Computed values

crystal & system & functional & remark & local magnetic moment on the C atom in charge state -4, within its PAW sphere [μB] \\
\hline
rhombohedral yttrium oxide fluoride & carbon-for-yttrium substitution & r2SCAN meta-GGA & the spin is unsure & 0.25 \\